compound & case & theory & result \\
\hline
gaseous CH2=CMeCOOMe & name: methyl methacrylate & ωB97X-D3(BJ) & Hirshfeld fragment charge q(CH$_2$) 0.03 e \\
gaseous MeN=CH2⁺ & doublet, cation of: N-methylmethanimine & ωB97X-D3(BJ) & Hirshfeld fragment charge q(CH$_2$) 0.50 e; Hirshfeld atomic charge of N 0.10 e; Hirshfeld fragment charge q(CH$_3$) 0.41 e; Hirshfeld group spin population ρ$_{spin}$(CH$_2$) 0.15; Hirshfeld spin on N 0.69; Hirshfeld group spin population ρ$_{spin}$(CH$_3$) 0.16 \\